DFT results

[PBEsol] HfCu (space group P4/nmm): elastic stiffness constant C13 = 116.4 GPa, elastic stiffness constant C33 = 199.6 GPa, elastic stiffness constant C44 = 76.35 GPa, ν (Hill average) = 0.307, longitudinal wave speed c_L in a polycrystal = 4.241 km/s, polycrystalline shear wave velocity = 2.236 km/s
[PBEsol] KTlBa2Br6 (space group R3): elastic stiffness constant C13 = 13.09 GPa, elastic stiffness constant C33 = 15.16 GPa, elastic stiffness constant C44 = 4.84 GPa, ν (Hill average) = 0.386, longitudinal wave speed c_L in a polycrystal = 2.281 km/s, polycrystalline shear wave velocity = 0.984 km/s
[HSE06] InGa5P4As2 (space group P3m1): elastic stiffness constant C13 = 37.29 GPa, elastic stiffness constant C33 = 166.0 GPa, elastic stiffness constant C44 = 42.50 GPa, ν (Hill average) = 0.243, empirically estimated Vickers hardness = 7.310 GPa, longitudinal wave speed c_L in a polycrystal = 5.551 km/s
[SOGGA] Ta2Pb (space group I4/mmm): elastic stiffness constant C13 = 108.1 GPa, elastic stiffness constant C33 = 256.0 GPa, elastic stiffness constant C44 = 93.17 GPa, ν (Hill average) = 0.284, longitudinal wave speed c_L in a polycrystal = 4.106 km/s, polycrystalline shear wave velocity = 2.254 km/s
[PBEsol] BaB2PbO6 (space group R-3): elastic stiffness constant C13 = 69.68 GPa, elastic stiffness constant C33 = 101.2 GPa, elastic stiffness constant C44 = 31.22 GPa, ν (Hill average) = 0.340, longitudinal wave speed c_L in a polycrystal = 4.948 km/s, polycrystalline shear wave velocity = 2.436 km/s
[PBEsol] Fe2Ni3Ag (space group P4/mmm): elastic stiffness constant C13 = 156.8 GPa, elastic stiffness constant C33 = 253.7 GPa, elastic stiffness constant C44 = 102.8 GPa, largest single-site spin moment (m_max) = 2.619 μB, ν (Hill average) = 0.324, longitudinal wave speed c_L in a polycrystal = 5.600 km/s
[SG4] BaAuH3 (space group R3m): elastic stiffness constant C13 = 12.95 GPa, elastic stiffness constant C33 = 37.19 GPa, elastic stiffness constant C44 = 9.46 GPa, ν (Hill average) = 0.285, longitudinal wave speed c_L in a polycrystal = 2.546 km/s, polycrystalline shear wave velocity = 1.396 km/s
[PBEsol] Cs2SnCl2I2 (space group I4/mmm): elastic stiffness constant C13 = 5.07 GPa, elastic stiffness constant C33 = 26.10 GPa, elastic stiffness constant C44 = 2.52 GPa, ν (Hill average) = 0.318, longitudinal wave speed c_L in a polycrystal = 2.432 km/s, polycrystalline shear wave velocity = 1.258 km/s
[HSE12s] W2IrRu (space group I4/mmm): elastic stiffness constant C13 = 249.1 GPa, elastic stiffness constant C33 = 621.9 GPa, elastic stiffness constant C44 = 218.2 GPa, ν (Hill average) = 0.285, longitudinal wave speed c_L in a polycrystal = 5.702 km/s, polycrystalline shear wave velocity = 3.129 km/s
[HSE06] VIr2Zn (space group P4/mmm): elastic stiffness constant C13 = 193.3 GPa, elastic stiffness constant C33 = 278.6 GPa, elastic stiffness constant C44 = 124.5 GPa, ν (Hill average) = 0.314, longitudinal wave speed c_L in a polycrystal = 4.885 km/s, polycrystalline shear wave velocity = 2.544 km/s
[PBEsol] BaPbF4 (space group P4/mmm): elastic stiffness constant C13 = 51.72 GPa, elastic stiffness constant C33 = 105.3 GPa, elastic stiffness constant C44 = 22.65 GPa, ν (Hill average) = 0.342, longitudinal wave speed c_L in a polycrystal = 3.990 km/s, polycrystalline shear wave velocity = 1.957 km/s
[HSE06] In4PAs2Sb (space group P-4m2): elastic stiffness constant C13 = 43.29 GPa, elastic stiffness constant C33 = 81.26 GPa, elastic stiffness constant C44 = 37.17 GPa, ν (Hill average) = 0.281, empirically estimated Vickers hardness = 4.379 GPa, longitudinal wave speed c_L in a polycrystal = 4.196 km/s
[HSE06] K2TiH6 (space group P-62m): elastic stiffness constant C13 = 9.82 GPa, elastic stiffness constant C33 = 125.2 GPa, elastic stiffness constant C44 = 19.69 GPa, ν (Hill average) = 0.233, longitudinal wave speed c_L in a polycrystal = 6.037 km/s, polycrystalline shear wave velocity = 3.562 km/s
[PBEsol] LaRhH6 (space group R-3m): elastic stiffness constant C13 = 39.75 GPa, elastic stiffness constant C33 = 107.7 GPa, elastic stiffness constant C44 = 43.70 GPa, ν (Hill average) = 0.228, longitudinal wave speed c_L in a polycrystal = 4.808 km/s, polycrystalline shear wave velocity = 2.853 km/s
[optPBE-vdW] Al2GeTe (space group I-42d): elastic stiffness constant C13 = 34.72 GPa, elastic stiffness constant C33 = 76.73 GPa, elastic stiffness constant C44 = 36.32 GPa, ν (Hill average) = 0.253, longitudinal wave speed c_L in a polycrystal = 4.767 km/s, polycrystalline shear wave velocity = 2.743 km/s
[LDA] Y2SbSe (space group P4/mmm): elastic stiffness constant C13 = 18.43 GPa, elastic stiffness constant C33 = 206.1 GPa, elastic stiffness constant C44 = 27.63 GPa, ν (Hill average) = 0.259, longitudinal wave speed c_L in a polycrystal = 4.742 km/s, polycrystalline shear wave velocity = 2.706 km/s